Simulation summary

## InxGa1−xAs (x = 0.75)/In0.8125Al0.1875As0.125P0.875 on a (001) AlAs0.25Sb0.75 substrate
HSE06 + SOC results
CBO (In0.8125Al0.1875As0.125P0.875 relative to In0.75Ga0.25As): 0.630 eV
VBO (In0.75Ga0.25As relative to In0.8125Al0.1875As0.125P0.875): 0.304 eV
calculated band gap of In0.75Ga0.25As: 0.319 eV
calculated band gap of In0.8125Al0.1875As0.125P0.875: 1.25 eV

## Cmcm YGe(001)/Fm-3m K2S(110) contact
r2SCAN+rVV10 with HSE06 band edges results
remark: this method failed a lab check: a barrier's change between two metals on one substrate
electron barrier height: 0.360 eV
hole barrier height: 3.00 eV